{"compound": "CrSiO3", "space_group": "Pmma, no. 51", "method": "r2SCAN+U", "energy above competing phases [meV/atom]": 81}
{"compound": "HgIBr (mercury(II) bromide iodide)", "space_group": "Pca2_1, no. 29", "method": "r2SCAN+D4", "energy above competing phases [meV/atom]": 6}
{"compound": "MnPd2O6", "space_group": "Pm, no. 6", "method": "r2SCAN+U", "energy above competing phases [meV/atom]": 38}
{"compound": "RaBaSiS4", "space_group": "Pnma, no. 62", "method": "r2SCAN+rVV10", "energy above competing phases [meV/atom]": 15}
{"compound": "Rb2NaAu3Bi2", "space_group": "P2/m, no. 10", "method": "r2SCAN+rVV10", "energy above competing phases [meV/atom]": 21}
{"compound": "MnI2 (manganese(II) iodide)", "space_group": "Pnnm, no. 58", "method": "r2SCAN+U+rVV10", "energy above competing phases [meV/atom]": 57}
{"compound": "Mn2OCl2", "space_group": "Fdd2, no. 43", "method": "r2SCAN", "energy above competing phases [meV/atom]": 57}
{"compound": "Fe3V3O10", "space_group": "P-1, no. 2", "method": "r2SCAN+U", "energy above competing phases [meV/atom]": 19}
{"compound": "RhPSe", "space_group": "P2_13, no. 198", "method": "r2SCAN+rVV10", "energy above competing phases [meV/atom]": 19}
{"compound": "MnPdSb", "space_group": "P4/nmm, no. 129", "method": "r2SCAN", "energy above competing phases [meV/atom]": 80, "states at Fermi level [per eV per atom]": 0.32}
{"compound": "RhH2 (rhodium dihydride)", "space_group": "Fm-3m, no. 225", "method": "r2SCAN", "energy above competing phases [meV/atom]": 22, "states at Fermi level [per eV per atom]": 0.24}
{"compound": "MnNi2Pt", "space_group": "P4/mmm, no. 123", "method": "r2SCAN", "energy above competing phases [meV/atom]": 22}
{"compound": "Ca2Co3Fe2O10", "space_group": "P1, no. 1", "method": "r2SCAN", "energy above competing phases [meV/atom]": 58, "cohesive energy [eV/atom]": 5.16}
{"compound": "Mg4Co2PtO8", "space_group": "I4/mmm, no. 139", "method": "r2SCAN+U", "energy above competing phases [meV/atom]": 31}
{"compound": "Rb2MgPdF6", "space_group": "I4/mmm", "method": "r2SCAN+rVV10", "energy above competing phases [meV/atom]": 61}
{"compound": "Na3BS3 (sodium orthothioborate)", "space_group": "R32, no. 155", "method": "PBE", "energy above competing phases [meV/atom]": 29}
{"compound": "Ca2ThI6", "space_group": "P2_1/m, no. 11", "method": "r2SCAN+rVV10", "energy above competing phases [meV/atom]": 27}
{"compound": "Li5Ga2Al3O10", "space_group": "R3m, no. 160", "method": "r2SCAN", "energy above competing phases [meV/atom]": 43}
{"compound": "KNaHg2Cl6", "space_group": "Pmn2_1, no. 31", "method": "r2SCAN+rVV10", "energy above competing phases [meV/atom]": 24}
{"compound": "YMnGe", "space_group": "P4/nmm", "method": "r2SCAN", "energy above competing phases [meV/atom]": -48, "states at Fermi level [per eV per atom]": 0.25}
{"compound": "CuCoF6", "space_group": "C2/c, no. 15", "method": "r2SCAN+U", "energy above competing phases [meV/atom]": 12}
{"compound": "KMnGe", "space_group": "P4/nmm, no. 129", "method": "r2SCAN", "energy above competing phases [meV/atom]": 10, "states at Fermi level [per eV per atom]": 0.28}
{"compound": "Mn2O(SO4)", "space_group": "I41/amd", "method": "r2SCAN+U", "energy above competing phases [meV/atom]": 57}
{"compound": "Li2Ni7", "space_group": "P-31m, no. 162", "method": "r2SCAN", "energy above competing phases [meV/atom]": 44}
{"compound": "LuNi", "space_group": "Cmcm, no. 63", "method": "r2SCAN", "energy above competing phases [meV/atom]": -44, "states at Fermi level [per eV per atom]": 0.63}
{"compound": "KLa2I5", "space_group": "I4/mcm, no. 140", "method": "HSE06+D3", "energy above competing phases [meV/atom]": 51}
{"compound": "CaAuPb", "space_group": "F-43m, no. 216", "method": "r2SCAN", "energy above competing phases [meV/atom]": 16, "states at Fermi level [per eV per atom]": 0.67}
{"compound": "LiMgP", "space_group": "P-43m, no. 215", "method": "LAK", "energy above competing phases [meV/atom]": 16}
{"compound": "Li3AlS3", "space_group": "C2", "method": "r2SCAN+rVV10", "energy above competing phases [meV/atom]": 36}
{"compound": "NiMn2Cr2O8", "space_group": "C2/m, no. 12", "method": "r2SCAN", "energy above competing phases [meV/atom]": 99}
{"compound": "1T-MnO2", "space_group": "P-3m1", "method": "r2SCAN+rVV10", "energy above competing phases [meV/atom]": 91}
{"compound": "pure-silica chabazite (SiO2)", "space_group": "R-3m", "method": "r2SCAN", "energy above competing phases [meV/atom]": 21}